Na$_3$TeF in Pm$\bar{3}$m, -2.4% biaxial strain in the (001) plane, other dimensions held; GGA-PBEsol; lowest optical-branch frequency at the BZ center (negative for an imaginary mode) 116.4 1/cm
Cs2SrSnTe4 in I-42m; HSE12s; V/N 44 Å³ per atom
Ag$_2$Ni$_3$In in R$\bar{3}$m; WC; electronic DOS in a window of about ±0.2 eV centered on the Fermi energy 0.821 states/eV per atom
TaN in P-62m, at 6 GPa; r2SCAN+SOC; electronic DOS in a window of about ±0.2 eV centered on the Fermi energy 0.085 states/eV per atom
YZn$_2$Ge in P4/mmm, +2.4% biaxial strain in the (001) plane, other dimensions held; HSE (remark: without LO-TO splitting); highest Γ-point phonon frequency 197 1/cm
1T-palladium diselenide; HSE (remark: doubtful); ⟨v$_F$⟩ 5.027 10⁵ m/s
Ca$_3$CoC$_4$ in C2/m, +1% biaxial strain in the (100) plane; r²SCAN; lowest optical-branch frequency at the BZ center (negative for an imaginary mode) 74.45 1/cm
Ti$_3$Ni$_3$In$_2$Ga in Amm2; GGA-PBEsol; formation energy -0.4 eV per atom
manganese niobate in C2/m; r²SCAN; density 4.911 g/cc; mean NN distance 1.881 Å; lattice parameter a 9.890 Å; lattice constant b 3.767 Å; mean distance d$_{avg}$ of the 4 nearest atoms from the Nb site 1.901 Å; vs expt.: MnNb2O6 (manganocolumbite, Pbcn): density = 5.28 g/cm³
LaCu$_2$BiO$_2$Se$_2$ in P4mm; r²SCAN; lowest optical-branch frequency at the BZ center (negative for an imaginary mode) 42.86 1/cm
PMCA CZTS; GGA-PBEsol; electronic DOS in a window of about ±0.2 eV centered on the Fermi energy 0.081 states/eV per atom; energy relative to the I$\bar{4}$ phase 3.17 meV/atom
Cs2SN2 in R-3m; GGA-PBEsol; elastic stiffness constant C$_{13}$ 8.20 GPa; elastic stiffness constant C$_{33}$ 37.99 GPa; elastic stiffness constant C$_{44}$ 9.52 GPa; Poisson's ratio (Hill) 0.259; longitudinal sound speed in the polycrystalline material 2.786 km s⁻¹; v$_t$ (polycrystal) 1.589 km s⁻¹
RbAgGaF$_5$ in Pmmm; r²SCAN; lowest optical-branch frequency at the BZ center (negative for an imaginary mode) 18.83 1/cm; orientationally averaged electronic relative permittivity ε$_r$,∞ 2.181; n$_{avg}$ (long-wavelength limit, mean over directions) 1.477
AuLi in P2$_1$3, on the lattice of AuZn; LDA; electronic DOS in a window of about ±0.2 eV centered on the Fermi energy 0.237 states/eV per atom
Si$_3$GeSn$_2$ in P3m1, -1.5% biaxial strain in the (0001) plane; vdW-DF3-opt2; V/N 25 Å³ per atom
ordered Ga$_{0.25}$Al$_{0.75}$N in Amm2, -0.5% biaxial strain in the (001) plane; HSE06+BSE; real part of the complex refractive index at 589 nm with excitonic effects 2.321
Y2TeSe3 in P-4m2; GGA-PBEsol; lowest optical-branch frequency at the BZ center (negative for an imaginary mode) 67.45 1/cm
Rb2BeO2 in I4/mmm; GGA-PBEsol; elastic stiffness constant C$_{13}$ 21.90 GPa; elastic stiffness constant C$_{33}$ 73.00 GPa; elastic stiffness constant C$_{44}$ 4.89 GPa; Poisson's ratio (Hill) 0.348; longitudinal sound speed in the polycrystalline material 3.633 km s⁻¹; v$_t$ (polycrystal) 1.754 km s⁻¹
TaMoPt$_2$Al$_4$ in Pmmm; PET-OMAD-S (machine-learned potential); V/N 15 Å³ per atom
HfMnAu$_4$ in P4/mmm, at 8 GPa; GGA-PBEsol; theoretical energy gap 0.0 eV
In3GaSbAs3 in R3m; r2SCAN+D4 (remark: doubtful: it includes the strain energy of another functional's geometry); formation energy -0.3 eV per atom
NaSc2BiO6 in R3, rhombohedral, P = 16 GPa; revPBE0+SOC; theoretical energy gap 4.7 eV
GaAl$_3$BAs$_5$ in R3m; GFN1-xTB (tight binding); V/N 20 Å³ per atom
SrCu2Se2 in I4/mmm; PET-MAD-S 1.6 (machine-learned potential); elastic stiffness constant C$_{44}$ 16.62 GPa; Poisson's ratio (Hill) 0.320; longitudinal sound speed in the polycrystalline material 4.022 km s⁻¹; v$_t$ (polycrystal) 2.070 km s⁻¹; Debye temperature from elastic constants 253.6 K